First-principles data

* ordered Si0.5Ge0.375Sn0.125 [Cm, no. 8], (001)-plane biaxial strain: -1%: PET-OMAD-S (machine-learned potential) min. optical phonon freq. at Γ (imag. as negative) 36.04 1/cm